r²SCAN+rVV10 run on (0001)-oriented wurtzite-phase ZnO, surface-hydroxylated to 5.6 bridging OH groups/nm², Cl atom (in Cl4Ta; bonded to Ta, and to Zn of the surface) of reacted TaCl5 (split into Cl4Ta (on O and Zn) and Cl (on Zn)), adsorbate coverage of 0.92 per nm² (remark: the slab has an unscreened polarization field; other products may be lower) finished: internuclear distance of the chlorine-tantalum bond = 2.68 angstrom, Cl–Zn bond length to the surface = 2.32 angstrom, vertical offset Δz from the highest non-H atom of the pre-adsorption surface = 1.0 angstrom